DFT results

| Formula | Symmetry | Case | Functional | Theoretical widest gap in the density of states around EF [eV] | Theoretical gap between the highest occupied and lowest unoccupied levels [eV] |
|---|---|---|---|---|---|
| thortveitite-type In2Si2O7 | - | Br_O (site 3 of 3), 1 out of 28 | r2SCAN | 3.160 | 0.000 |
| Pb15Na4Cs12Sb | Cm | - | HSE06 | 0.227 | 0.000 |